Computed values

Calculations on AgMnCr₄S₈ (space group F4̄3m, #216) with DFT (r2SCAN) yield a shortest Cr–S distance of 2.38 angstrom, a shortest Mn–S distance of 2.38 angstrom and a shortest Ag–S distance of 2.44 angstrom.
With r2SCAN+U, we obtain for NiSiF6 (space group R-3) a shortest Si–F distance of 1.69 angstrom and a shortest Ni–F distance of 2.01 angstrom.
With DFT (r2SCAN), we obtain for La(SeO₄)F (space group C2/m, #12) a shortest Se–O distance of 1.62 angstrom and a shortest La–F distance of 2.32 angstrom.
Calculations on NiV3S6 (space group P-1) with DFT (r2SCAN) yield a shortest V–S distance of 2.31 angstrom and a shortest Ni–S distance of 2.38 angstrom.
Calculations on Ba₃In₂O₅Se (space group P4/mmm, #123) with DFT (r2SCAN) yield a shortest In–O distance of 2.07 angstrom, a shortest Ba–O distance of 2.71 angstrom and a shortest Ba–Se distance of 3.49 angstrom.
With DFT (r2SCAN), we obtain for Mg2AsN3 (space group Cmc21) a shortest As–N distance of 1.76 angstrom and a shortest Mg–N distance of 2.07 angstrom.
With DFT (r2SCAN), we obtain for BaHo2PdO5 (space group P4/mbm) a shortest Pd–O distance of 2.00 angstrom, a shortest Ho–O distance of 2.21 angstrom and a shortest Ba–O distance of 2.92 angstrom.
With DFT (r2SCAN), we obtain for Sr₂Fe₃O₃S₂ (space group Pbam, #55) a shortest Fe–O distance of 1.97 angstrom, a shortest Sr–O distance of 2.61 angstrom and a shortest Fe–S distance of 2.63 angstrom.
With DFT (r2SCAN), we obtain for monazite-type CaSeO₄ a shortest Se–O distance of 1.64 angstrom and a shortest Ca–O distance of 2.40 angstrom.
With DFT (r2SCAN), we obtain for V₂SiO₇ (space group Pa3̄, #205) a shortest V–O distance of 1.68 angstrom and a shortest Si–O distance of 1.76 angstrom.
Calculations on GeAs₂Se₄ (space group R3̄m, #166) with r2SCAN+rVV10 yield a shortest As–Se distance of 2.62 angstrom and a shortest Ge–Se distance of 2.75 angstrom.
Calculations on V₂S (space group P4/nmm, #129) with r2SCAN+rVV10 yield a shortest V–S distance of 2.37 angstrom.